Computed values

| compound | case | functional | remark | initial-state Zn 1s binding-energy shift (relative to its element's mean in the defect-free film) [eV] | initial-state Zn 1s binding-energy shift (relative to the same atom without the defect) [eV] |
|---|---|---|---|---|---|
| amorphous InGaZnO_x (In/Ga/Zn molar ratio 1/2/1) | Zn atom (bonded to 4 O; 2.33 Å from the defect) at interstitial H (charge -1; as a hydroxyl; nearest metals Zn at 2.3 Å, Zn at 2.4 Å, Ga at 2.6 Å, Zn at 2.8 Å and Ga at 3.1 Å) | DFT (r2SCAN) | not checked against measurements; a learned potential made the glass; metals trap two of the electrons, and in HSE06 such forms are almost never as stable as charge +1; without the cell's charged background, about 0.2 eV higher per unit of positive charge; with the core hole its sign may differ | 0.14 | 0.08 |